* Σ3 (112)[1-10] symmetric tilt CSL boundary in CsCl-type NiAl with Al substituted by Ni, one antisite atom per 0.80 nm²: DFT (r2SCAN) (remark: not checked against measurements) segregation energy from a substitutional site in bulk NiAl (negative if bound) (most stable site) -0.44 eV